Simulation summary

At the r2SCAN level, Ru<sub>2</sub>LaGe<sub>2</sub> (I4/mmm) shows an E<sub>f</sub> of -0.7 eV atom⁻¹.
At the r2SCAN level, HgNa<sub>2</sub>K<sub>2</sub>As<sub>2</sub>(0001) surface (R-3m) (9.4 Å thick) shows an EA of 1.0 eV.
At the PBEsol level, Ir2Co3PtAl2 (Pmmm) shows a density of states within about 0.4 eV of the Fermi energy of 1.183 states/eV per atom, a spin polarization ratio near the Fermi energy of -25.46 % and a largest single-site spin moment (m<sub>max</sub>) of 1.548 μB.
According to MACE-MPA-0 (machine-learned potential), neutral Sb on the vanadium site in NbVGe2Sb2 (P4mm, No. 99) (24-atom supercell, elemental reference states) has an energy of formation of 3.1 eV.
At the PBEsol+DMFT level, Rh<sub>3</sub>ZrB (Pm-3m) shows a long-time d-shell moment in the paramagnet (maximum over sites) of 0.000 μB and a maximum instantaneous local moment of a d shell of 1.211 μB.
At the rev-vdW-DF2 level, TiLi<sub>2</sub>N<sub>2</sub>(11-20) surface (P-3m1) (7.6 Å thick) (remark: doubtful: it includes the strain energy of another functional's geometry) shows a specific surface energy of 1.9 J/m^2.
At the r2SCAN+rVV10 level, a neutral tungsten-on-magnesium antisite defect in Rh<sub>3</sub>WMg<sub>2</sub> (P4/mmm) (vs. pure elements, 24 atoms/cell) (remark: doubtful: it includes the strain energy of another functional's geometry) shows an energy of formation of 0.5 eV.
According to N12-SX, a 2D sheet of Si<sub>2</sub>Te has an E<sub>vac</sub> − E<sub>VBM</sub> of 4.2 eV.
At the mBJ level, Zn<sub>2</sub>HgS<sub>2</sub>Se (P3m1) shows a calculated width of the largest electronic gap close to E<sub>F</sub> of 0.781 eV and a calculated HOMO-LUMO gap of 0.781 eV.
At the PBEsol level, a lithium atom occupying a magnesium lattice site in CuMgCa (P2<sub>1</sub>/c) (1 in every 8 substituted) shows a ΔE<sub>sub</sub> of 0.2 eV.
According to r2SCAN, AuNiPdTi(100) surface (I-4m2) (5.8 Å thick) has a work function φ of 4.5 eV.
According to HSE06, Hg<sub>3</sub>Eu(0001) surface (P6<sub>3</sub>/mmc) (5.0 Å thick) (remark: not the ground state; doubtful: it includes the strain energy of another functional's geometry) has a specific surface energy of 0.4 J/m^2.
According to MACE-MPA-0 (machine-learned potential), SnFe<sub>2</sub>Sr<sub>2</sub>BaO<sub>9</sub> (P-3m1) has a compression modulus of 128 GPa.
At the r2SCAN level, the neutral germanium vacancy in Zr<sub>8</sub>Ge<sub>2</sub>C<sub>3</sub>N<sub>3</sub> (P-3m1) (vs. pure elements, 48 atoms/cell) shows an energy of formation of 2.1 eV.
At the r2SCAN level, NaAgZnSnS4 (I-4) shows a G<sub>H</sub> of 14.22 GPa, an E<sub>VRH</sub> of 39.02 GPa, a highest Gamma-point phonon wavenumber of the calculated cell of 342.0 1/cm, a formation energy referenced to the I-42m phases of Ag<sub>2</sub>ZnSnS<sub>4</sub> and Na<sub>2</sub>ZnSnS<sub>4</sub> of -0.449 meV per atom, a Poisson's ratio ν<sub>H</sub> in the Hill approximation of 0.372 and a longitudinal sound velocity v<sub>l</sub> (polycrystalline) of 4.237 km s⁻¹.
According to SOGGA, Al<sub>6</sub>In<sub>2</sub>As<sub>3</sub>Sb<sub>5</sub> (R3m) has a calculated HOMO-LUMO gap of 0.000 eV.
At the DD-r2SCANH level, Al substituting for Cu in RaCuB2O5 (C2) (20% Al) (remark: doubtful: the cell's symmetry or starting geometry may have kept it from a lower structure) shows a calculated width of the largest electronic gap close to E<sub>F</sub> of 3.071 eV.
According to MS0, a bismuth atom occupying a tin lattice site (site 3 of 7) in Sn<sub>7</sub>Ge<sub>3</sub>Si<sub>4</sub> (Cm) (1 in every 21 substituted) has a density of states within about 0.4 eV of the Fermi energy of 0.195 states/eV per atom.
At the PBEsol level, a bismuth atom occupying a silicon lattice site in Ir<sub>3</sub>Si (I4/mcm) (1 in every 8 substituted) shows a ΔE<sub>sub</sub> of 4.2 eV.
At the MACE-MPA-0 (machine-learned potential) level, Lu<sub>8</sub>CNO<sub>6</sub> (Fm-3m) shows a compression modulus of 153 GPa.
According to r2SCAN-L, the (100) surface of YRu2GeSi (I4mm) (8.3 Å film) (remark: doubtful: it includes the strain energy of another functional's geometry) has a specific surface energy of 2.1 J/m^2.
At the HSE06 level, an arsenic atom occupying a tellurium lattice site in Cs<sub>6</sub>OTe<sub>2</sub> (Fm-3m) (doped with 25% arsenic) shows a M<sub>tot</sub> per cell of 1 μB.
At the LAK level, Sn<sub>2</sub>Sr<sub>3</sub>Ba<sub>3</sub>O<sub>2</sub> (R-3m) shows a volume of 31 Å³/atom.
According to LDA+U, Cd substituting for Sc in ScNi2AsO6 (R3) (1 in 4) has a M<sub>tot</sub> per cell of 1 μB and a largest single-site spin moment (m<sub>max</sub>) of 1.660 μB.